First-principles data

Ti3MoSi4 [Pmmm], +3% biaxial strain in the (001) plane by DFT (r2SCAN) → cell parameter a 3.628 Å, unit-cell parameter b 4.482 Å, c 7.314 Å, calculated density 4.914 g/cm3, average nearest-neighbor distance ⟨dNN⟩ 2.570 Å, minimum distance from Ti to its nearest neighbors 2.564 Å
D019 Fe3Ga [P63/mmc] by DFT-PBEsol → cell parameter a 5.094 Å, c 4.113 Å, calculated density 8.526 g/cm3, average nearest-neighbor distance ⟨dNN⟩ 2.469 Å, minimum distance from Fe to its nearest neighbors 2.443 Å, largest Fe–ligand distance in the first coordination shell 2.651 Å
monoclinic Ba3Ag2Sb4 [C2/m, #12] by DFT (r2SCAN) → cell parameter a 12.75 Å, unit-cell parameter b 5.013 Å, c 9.637 Å, calculated density 6.140 g/cm3, average nearest-neighbor distance ⟨dNN⟩ 3.033 Å, cell angle beta (conventional cell) 101.9 °
tetragonal Bi4Ti3O12 [I4/mmm, #139], external pressure of 2.5 GPa by DFT (r2SCAN) → cell parameter a 3.804 Å, c 32.44 Å, calculated density 8.290 g/cm3, average nearest-neighbor distance ⟨dNN⟩ 2.031 Å, minimum distance from Bi to its nearest neighbors 2.283 Å, largest Bi–ligand distance in the first coordination shell 2.886 Å; vs observed: Bi4Ti3O12 (Aurivillius, I4/mmm) at ambient pressure: a = 3.866 Å; Bi4Ti3O12 (tetragonal, I4/mmm) at ambient pressure: density 7.96 g/cm³
monoclinic Co5Pd2Ni5 [C2/m, #12], (010)-plane biaxial strain: -1% by DFT (r2SCAN) → cell parameter a 10.42 Å, unit-cell parameter b 3.677 Å, c 7.924 Å, calculated density 9.765 g/cm3, average nearest-neighbor distance ⟨dNN⟩ 2.418 Å, minimum distance from Ni to its nearest neighbors 2.382 Å
CdBi2S4 [R-3m] by HSE06+D3 → cell parameter a 3.977 Å, c 37.55 Å, calculated density 6.380 g/cm3, average nearest-neighbor distance ⟨dNN⟩ 2.712 Å
trigonal SnSeO [P31, #144], (0001)-plane biaxial strain: +1% by DFT (r2SCAN) → cell parameter a 6.231 Å, c 6.874 Å, calculated density 4.605 g/cm3, average nearest-neighbor distance ⟨dNN⟩ 2.147 Å, minimum distance from Sn to its nearest neighbors 1.960 Å, largest Sn–ligand distance in the first coordination shell 1.977 Å
orthorhombic B4BiAsSb2 [Amm2, #38], (001)-plane biaxial strain: +0.8% by hybrid DFT (HSE06) → cell parameter a 3.689 Å, unit-cell parameter b 7.386 Å, c 10.30 Å, calculated density 6.753 g/cm3, average nearest-neighbor distance ⟨dNN⟩ 2.184 Å, minimum distance from As to its nearest neighbors 2.122 Å
orthorhombic K2SiAsP [Ima2, #46] by hybrid DFT (HSE06) → cell parameter a 6.231 Å, unit-cell parameter b 13.16 Å, c 6.977 Å, calculated density 2.463 g/cm3, average nearest-neighbor distance ⟨dNN⟩ 2.725 Å
orthorhombic TiV2W [Immm, #71], (100)-plane biaxial strain: -3% by DFT (r2SCAN) → cell parameter a 3.194 Å, unit-cell parameter b 4.294 Å, c 8.373 Å, calculated density 9.648 g/cm3, average nearest-neighbor distance ⟨dNN⟩ 2.591 Å, minimum distance from Ti to its nearest neighbors 2.676 Å
monoclinic Al3BNP3 [Cm, #8], (010)-plane biaxial strain: +2% by DFT (r2SCAN) → cell parameter a 11.91 Å, unit-cell parameter b 3.468 Å, c 6.295 Å, calculated density 2.569 g/cm3, average nearest-neighbor distance ⟨dNN⟩ 2.005 Å, minimum distance from B to its nearest neighbors 1.641 Å
orthorhombic NbNiSi [Pnma, #62] by DFT (r2SCAN) → cell parameter a 6.212 Å, unit-cell parameter b 3.667 Å, c 7.047 Å, calculated density 7.435 g/cm3, average nearest-neighbor distance ⟨dNN⟩ 2.399 Å, min. NN distance for Ni 2.284 Å
BeSe [P63/mmc] by DFT-PBEsol → cell parameter a 3.489 Å, c 5.510 Å, calculated density 5.030 g/cm3, average nearest-neighbor distance ⟨dNN⟩ 2.440 Å; vs observed: BeSe (sphalerite, F-43m): density 4.315 g/cm³
GeSi7 [R-3m], +0.8% biaxial strain in the (0001) plane by DFT (r2SCAN) → cell parameter a 4.943 Å, c 24.76 Å, calculated density 2.560 g/cm3, average nearest-neighbor distance ⟨dNN⟩ 2.469 Å, minimum distance from Si to its nearest neighbors 2.455 Å, largest Si–ligand distance in the first coordination shell 2.563 Å
orthorhombic MgSnPAs [I212121, #24] by hybrid DFT (HSE06) → cell parameter a 5.947 Å, unit-cell parameter b 6.018 Å, c 11.69 Å, calculated density 3.950 g/cm3, average nearest-neighbor distance ⟨dNN⟩ 2.551 Å
cubic LaN2 [Fm-3m, #225] by DFT (r2SCAN) → cell parameter a 5.836 Å, calculated density 5.577 g/cm3, average nearest-neighbor distance ⟨dNN⟩ 2.527 Å
cubic K2ScRuO6 [Fm-3m, #225] by DFT-PBEsol → cell parameter a 7.921 Å, calculated density 4.279 g/cm3, average nearest-neighbor distance ⟨dNN⟩ 2.083 Å
tetragonal Ag2CdSnTe4 [I-42m, #121], -2% axial strain in the [001] direction by DFT (r2SCAN) → cell parameter a 6.507 Å, c 12.77 Å, calculated density 5.879 g/cm3, average nearest-neighbor distance ⟨dNN⟩ 2.785 Å, minimum distance from Ag to its nearest neighbors 2.770 Å, largest Ag–ligand distance in the first coordination shell 2.770 Å
tetragonal La2NiGa10 [I4/mmm, #139] by DFT (r2SCAN) → cell parameter a 4.339 Å, c 26.07 Å, calculated density 6.993 g/cm3, average nearest-neighbor distance ⟨dNN⟩ 2.610 Å, minimum distance from Ni to its nearest neighbors 2.509 Å, largest Ni–ligand distance in the first coordination shell 2.509 Å; vs observed: a = 4.292, c = 26.41 Å (Ce2NiGa10 type)
trigonal Hf3SSeTe4 [P3m1, #156], (0001)-plane biaxial strain: -1.6% by r²SCAN+D3(BJ) → cell parameter a 3.807 Å, c 19.83 Å, calculated density 7.719 g/cm3, average nearest-neighbor distance ⟨dNN⟩ 2.743 Å, minimum distance from Hf to its nearest neighbors 2.542 Å, largest Hf–ligand distance in the first coordination shell 2.870 Å
RbTlSc2S4 [P-6m2] by hybrid DFT (HSE06) → cell parameter a 3.820 Å, c 15.05 Å, calculated density 4.433 g/cm3, average nearest-neighbor distance ⟨dNN⟩ 2.767 Å
tetragonal SmNiSi [I41md, #109] by DFT-PBEsol → cell parameter a 4.045 Å, c 13.60 Å, calculated density 7.077 g/cm3, average nearest-neighbor distance ⟨dNN⟩ 2.531 Å
tetragonal SrLa2Te2F4 [I4/mmm, #139] by hybrid DFT (HSE06) → cell parameter a 4.231 Å, c 21.24 Å, calculated density 6.085 g/cm3, average nearest-neighbor distance ⟨dNN⟩ 2.716 Å, minimum distance from La to its nearest neighbors 2.639 Å, largest La–ligand distance in the first coordination shell 2.639 Å
orthorhombic BaMgAu2Zn [F222, #22], ordered, space group I-4m2 by DFT (r2SCAN) → cell parameter a 6.193 Å, unit-cell parameter b 6.212 Å, c 12.40 Å, calculated density 8.647 g/cm3, average nearest-neighbor distance ⟨dNN⟩ 2.854 Å